Simulation summary

At the Meep, on r2SCAN+rVV10 level, β-disilver telluride (P2_1/c, #14) shows a wire-grid ER (365 nm) of 35.1 dB and a wire grid polariser transmission at 365 nm of 64 %.